RPA+ on HSE06's orbitals run on β-trisilicon tetranitride, migration of the O interstitial, q=-2 (remark: this method missed its lab check) finished: E_m along [0 0 1] = 0.52 eV
HSE06 run on wurtzite gallium mononitride, migration of the B interstitial, q=+1 (remark: this method missed its lab check) finished: E_mig (within the (0 0 1) plane) = 1.33 eV
HSE06 run on bixbyite scandium sesquioxide, migration of the Ru interstitial, q=+1, unpaired electrons: 1 finished: E_mig for 3D diffusion = 2.03 eV
RPA+ on HSE06's orbitals run on orthorhombic disilicon dinitride oxide, migration of the Ag interstitial, q=+1 (remark: this method missed its lab check) finished: E_m along [0 0 1] = 0.72 eV
r²SCAN run on fcc aluminium, diffusion of Al-site Pd via Al vacancies finished: E_mig for 3D diffusion = 1.01 eV, highest saddle-point energy for solute jumps = 1.01 eV, diffusion activation energy = 1.72 eV, vacancy formation energy = 0.79 eV, solute-vacancy binding energy (positive when binding is favorable) = 0.08 eV [experiment: Al (phase not stated): activation energy of diffusion = 20.2 kcal/mol (polycrystal, for Pd, 673 to 903 K, radiotracer)]
r²SCAN on a learned potential's paths run on NaCl-type scandium monosulphide, vacancy-mediated S self-diffusion, path: the easiest finished: barrier height for migration = 2.30 eV
CCSD(T) embedded in RPA+ run on Ga2O3, O migration by the vacancy mechanism, β-phase, charge +2 (remark: not checked against measurements) finished: migration barrier for the third-shortest hop (2.81 Å) = 2.09 eV
r²SCAN run on zinc blende boron monoarsenide, diffusion of B-site Ge via B vacancies, q=-2 (remark: this method missed its lab check) finished: barrier to long-range migration in 3D = 3.82 eV